First-principles data

Crystal  Space group  Case  Method  Remark  Result
Si(110) with H termination away from the reaction site  -  reaction Ge2H6(g) → GeH3* + GeH3* (dissociative adsorption) at two bonded surface atoms (bare Ge and bare Ge), cell cross-section 1.25 nm² parallel to the surface  rev-vdW-DF2//r2SCAN+rVV10  not checked against measurements; other bonds change too; the product isn't quite the equation's  energy of reaction, from isolated reactants to product -0.41 eV
gas-phase reaction SiH2Br2 + H2O → SiH2Br(OH) + HBr  -  -  CCSD(T)//PBE0-D3(BJ)  -  reaction enthalpy change, ΔH_rxn (298 K) -12.7 kJ mol⁻¹
HfI4 adsorbed on amorphous SiO2 with 4.1 F per nm²  -  coverage 0.69 per nm², intact  r2SCAN+rVV10  one small patch, and a learned potential made the glass; the surface is metastable, as it has a lower form  min. nonbonded d(Hf···F), Hf in adsorbate, F in surface 3.62 angstrom; largest Hf-I bond length change upon adsorption 0.010 angstrom
breakup of adsorbed Al(N(CH3)2)F into surface-bound AlF and N(CH3)2 fragments on the Al/Co-terminated (110) face of CoAl  -  -  RPBE//rev-vdW-DF2  this method puts whole depositions too far uphill  energy change of the surface reaction, each species adsorbed on its own 0.35 eV
the reaction CH3CNCH3* + O* → CH3NCCH2* + OH* on Ru(10-11)  -  -  RPBE//rev-vdW-DF2  -  E_act vs. separately adsorbed reactants 1.34 eV
amorphous GaZnO_x (Ga/Zn = 5/1)  -  Ga atom (neighbours O at 1.86, 1.91 and 1.91 Å; H at 1.95 Å; nearest metal Ga at 2.96 Å; 1.69 Å from the defect) with the most spin in its sphere at an O vacancy holding one H (charge 0; as H on metal; the missing O was bonded to 3 Ga; nearest metals Ga at 1.7 Å, Ga at 2.2 Å, Ga at 2.3 Å, Zn at 3.2 Å and Ga at 3.5 Å)  LAK on r2SCAN geometries  a learned potential made the glass; this form is never the stable one in HSE06  s contribution to the local spin moment in the PAW sphere 0.140 electrons; atomic p spin population (PAW sphere) 0.095 electrons; d spin density integrated over the atom's PAW sphere 0.002 electrons
InGaZnO4 in the amorphous phase  -  Zn atom (bonded to 4 O; 1.82 Å from the defect) at an O vacancy (charge 0; the missing O was bonded to 1 In and 3 Zn; nearest metals Zn at 1.6 Å, In at 1.7 Å, Zn at 1.8 Å, Zn at 2.8 Å and Zn at 3.3 Å)  r2SCAN  such values missed their lab check; a learned potential made the glass; includes a lasting rearrangement of the glass  QCC C_Q for Zn-67 -18.6 MHz; quadrupole asymmetry parameter η 0.55
Ge(110) with H termination away from the reaction site  -  reaction SiHCl3(g) → SiCl3* + H* (dissociative adsorption) at two bonded surface atoms (bare Ge and bare Ge), cell cross-section 1.36 nm² parallel to the surface  HSE06-D3(BJ)//r2SCAN+rVV10  not checked against measurements  E_ads before reaction (negative = bound) -0.57 eV; energy of reaction, from isolated reactants to product -1.79 eV
cubic titanium nitride  Fm-3m, no. 225  vacancy-mediated migration of ruthenium, Ti sublattice, paired with V_Ti, rich limits at the elemental references or the onset of spontaneous vacancy formation, other compounds not considered  PBEsol on r2SCAN geometries  the same calculation in r2SCAN missed its lab check; diffusion in real samples may be far faster  Ti-rich activation energy for diffusion via equilibrium vacancies 5.96 eV; N-rich activation energy for diffusion via equilibrium vacancies 3.42 eV
monoclinic HfO2  P21/c  interstitial H next to interstitial N, in its lowest form at each charge  HSE06  the pair may not be bound; the supercell may bias an open shell's anisotropy; not checked against measurements  (+3/+2) charge transition level above the VBM at -1.5% hydrostatic volume change 1.811 eV; (+3/+2) charge transition level above the VBM at +1.5% hydrostatic volume change 1.911 eV; Fermi level above EV at which the stable charge state changes between +3 and +2, with -2% biaxial strain in the (001) plane 1.936 eV; Fermi level above EV at which the stable charge state changes between +3 and +2, with +2% biaxial strain in the (001) plane 1.856 eV; CTL (+3/+2) referenced to the valence band edge at -1% strain, uniaxial loading along [100] 1.868 eV; CTL (+3/+2) referenced to the valence band edge at +1% strain, uniaxial loading along [100] 1.842 eV
gaseous Al2(C2H7N2)2(Me)4 in the saturated vapor over solid Al2(C2H7N2)2(Me)4 (C2H7N2 has SMILES CN(C)[NH-])  -  hypothetical P-1 molecular crystal with the packing of its Ga counterpart, primitive cell with Z = 1  r2SCAN+rVV10//rev-vdW-DF2  the same calculation in rev-vdW-DF2 missed its lab check on differences between like compounds; melting and decomposition are ignored; a very soft mode may overstate the entropy and pressure  vapour-phase mole fraction at the temperature where the vapour pressure reaches 1 Torr 1
amorphous In-Ga-Zn oxide (In:Ga:Zn = 3:1:1)  -  O atom (bonded to 1 In and 2 Ga; 1.65 Å from the defect) at an O vacancy holding two H (charge +2; as one H on metal and a hydroxyl; the missing O was bonded to 3 In and 1 Ga; nearest metals Ga at 1.7 Å, In at 2.3 Å, In at 2.6 Å, In at 2.9 Å and In at 3.3 Å)  r2SCAN  not checked against measurements; a learned potential made the glass; without the cell's charged background, about 0.2 eV higher per unit of positive charge; with the core hole its sign may differ  ΔEB(O 1s, initial state) with respect to the pristine-film O average 0.40 eV; defect-induced initial-state shift in the O 1s binding energy of the same atom 0.18 eV